Q: What does a collision-limit estimate on ωB97M(2)//PBE0-D3(BJ) give for the gas-phase reaction PH2(NHMe) → PH2 + NHMe (remark: not checked against measurements)?
A: The log10 of the upper-bound first-order rate constant (s⁻¹) in the high-pressure limit at 200 °C is -15.4, the log10 of the upper-bound first-order rate constant (s⁻¹) in the high-pressure limit at 300 °C is -9.5 and the log10 of the upper-bound first-order rate constant (s⁻¹) in the high-pressure limit at 400 °C is -5.4.

Q: What does r²SCAN-D4//PBE0-D3(BJ) give for the gas-phase reaction Si(nPr)(NMe2)3 → SiH(NMe2)3 + propene (remark: not checked against measurements)?
A: The ΔH_298K for the reaction is 119.1 kJ mol⁻¹.

Q: What does RPBE//r²SCAN+rVV10 give for the reaction Ru(chd)(CO)3 → Ru(chd)(CO)2* + CO (neutral ligand's displacement; chd = 1,3-cyclohexadiene) on hydroxylated α-Al2O3(0001) with 15.3 bridging OH/nm² (1.37 nm² slab cell) (remark: not checked against measurements; a higher saddle may lie on the way; a lower path may exist; the saddle may be that of another motion)?
A: The activation energy with respect to the adsorbed reactant is 2.41 eV, the saddle-point energy relative to the separated reactants is 2.67 eV, the reverse activation barrier measured from the adsorbed final state is 0.28 eV and the energetic span δE, max(E_j − E_i) with state j after state i, desorption included is 2.67 eV.

Q: What does PBEsol give for TiN (Fm-3m, cubic) (stretched along [111] with all other stress components relaxed to a constant 2 GPa hydrostatic tension, stress and strain in excess of their hydrostatic values) (remark: past the first instability in r2SCAN)?
A: The σ_true at 45% tensile strain is 105.9 GPa and the σ_true at 47.5% tensile strain is 104.0 GPa.